Computed values

| crystal | symmetry | method | remark | top optical phonon [cm⁻¹] |
|---|---|---|---|---|
| Y2ScAlN4 | Cmmm | DFT (r2SCAN) | without LO-TO splitting | 680 |